Q: What does r²SCAN give for O-site H (H_{O}) in monoclinic zirconium oxide [#14] (threefold-coordinated O site, +1 charge state)?
A: The distance from H to Zr (the nearest Zr) is 2.12 Å, the stretching force constant between H and Zr (the nearest Zr) is 1.6 eV/Å², the distance from H to Zr (the 2nd nearest Zr) is 2.18 Å, the stretching force constant between H and Zr (the 2nd nearest Zr) is 0.3 eV/Å², the distance from H to Zr (the 3rd nearest Zr) is 2.20 Å and the stretching force constant between H and Zr (the 3rd nearest Zr) is 0.2 eV/Å².